DFT results

compound  space group  system  method  result  experimental value
CuLi2O2(010) slab  Immm  3.6 Å film  DFT (LDA)  largest on-site spin moment 0.533 μ_B; density of states within about 0.2 eV of the Fermi energy 0.134 states/eV per atom; spin polarization around the Fermi energy -6.88 %  -
alpha-cristobalite SiO2  P41212  neutral Si vacancy, 24-atom cell  DFT (r2SCAN)  calculated largest gap near E_F 3.947 eV; calculated HOMO-LUMO gap 0.905 eV  undoped SiO2 (phase not stated): band gap 9.0 eV (300 K)